Simulation summary

| formula | space group | case | method | remark | density of states within about 0.2 eV of the Fermi level [states/eV per atom] |
|---|---|---|---|---|---|
| WHf₄Si₅ | R3̄m, no. 166 | 3 GPa | r2SCAN | doubtful | 0.218 |